| Formula | Symmetry | Case | Functional | Result |
|---|---|---|---|---|
| Sn3Au3NiIn2 | P3m1 | - | DFT-LDA | electronic density of states near the Fermi level (within about 0.2 eV) 0.449 states/eV per atom |
| Mn3CoGa4 | P4/mmm | +2% biaxial strain in the (110) plane | GGA-PBEsol | electronic density of states near the Fermi level (within about 0.2 eV) 0.448 states/eV per atom; spin polarization around the Fermi energy -19.17 %; largest local spin magnetic moment μ_spin 2.421 μ_B; ⟨σ∥⟩ (tension positive) 4.157 GPa |